Calculated properties

Al(CH3)F* → AlF* + CH3* on Rh(100) by RPBE//rev-vdW-DF2 (remark: this method puts whole depositions too far uphill) → ΔE_rxn (species adsorbed separately) -0.67 eV